First-principles data

Crystal & Symmetry & Case & Functional & Remark & Result \\
\hline
YZn$_3$InO$_6$ & R3m & keeping the ScZn$_3$InO$_6$ lattice & r²SCAN & without LO-TO splitting & top zone-centre optical mode 744 cm-1 \\
Al$_2$SeSBr$_2$ & P$\bar{1}$ & keeping the Al$_2$SeSCl$_2$ lattice & PET-OMAD-S+D3(BJ) (machine-learned potential) & doubtful: it relaxed to a cell whose proportions differ from the given one's by over 8%; without LO-TO splitting & top zone-centre optical mode 487 cm-1 \\
NaCuC2 & P4/mmm & +2% biaxial strain in the (110) plane & PET-OMAD-S (machine-learned potential) & - & atomic volume 17.5 Å^3/atom \\
HfTiWSi$_6$ & P2 & - & AM05 & - & E$_{form}$ -0.61 eV/atom \\